Computed values

RPBE ΔSCF on r2SCAN+rVV10 geometries predicts that a surface Ru atom (bonded to H and 9 Ru, and to C of the adsorbate; 1.2 Å below the adsorbate-free surface's top heavy atom) beside intact adsorbed Ru(EtCp)2 on O-precovered Ru(0001) (0.25 ML, hcp sites, 2×2) (surface coverage 0.99 nm⁻²) (remark: its lab check passed, but had no case like this) has a binding energy of the Ru 3d5/2 photoemission line (zero at the Fermi level, calibrated using one measured line) of 279.63 eV and a binding energy offset of the ruthenium 3d5/2 photoemission peak from the substrate's own peak of -0.36 eV.